{"compound": "amorphous SiO2 with 4.1 OH per nm²", "system": "reaction O-H* + Hf(NMe2)4 → O-Hf(NMe2)3* + HNMe2 (Hf(NMe2)4 = tetrakis(dimethylamido)hafnium) at a full inhibitor layer of CF3COOH (bound by CF3COOH + OH* → C2O2F3* + H2O; 3.4 per nm²), less one molecule per cell,, 1.45 nm² cell, gas at 10 Pa", "method": "transition-state theory on HSE06-D3(BJ)//r2SCAN+rVV10", "remark": "not checked against measurements; from a constrained structure, not a true saddle; one patch of a glass that a learned potential made; the slab has a lower form; with estimated vibrations", "log10 of the rate constant of the reaction from the adsorbed state in s⁻¹ (250 °C)": 3.9}